DFT results

LDA gives tetragonal MnAlSn (space group I4mm, tetragonal) a frequency of the lowest Γ-point optical mode (negative values denote imaginary frequencies) of 177.1 cm^-1. PBEsol gives CsPbO6I (space group P312) (on the lattice of CsGeO6I) a frequency of the lowest Γ-point optical mode (negative values denote imaginary frequencies) of 31.86 cm^-1.